Compound & System & Theory & Remark & Shortest bond from adsorbate Rh to surface Rh [Å] & Shortest bond from adsorbate Cl to surface Rh [Å] & Shortest bond from adsorbate P to surface Rh [Å] & Rh-Cl bond length within the adsorbate [Å] & Rh-P bond length within the adsorbate [Å] & Longest F-P bond length within the adsorbate [Å] \\
\hline
RhCl(PF3) on the (111) surface of rhodium precovered with 6.0 chlorine atoms per nm² & surface cell area 1.01 nm² & rev-vdW-DF2 & the layer rearranges into a higher form than its reference, and a lower one may exist; an adsorbed state may be short-lived & 2.44 & 2.40 & 2.27 & 2.34 & 2.33 & 1.61 \\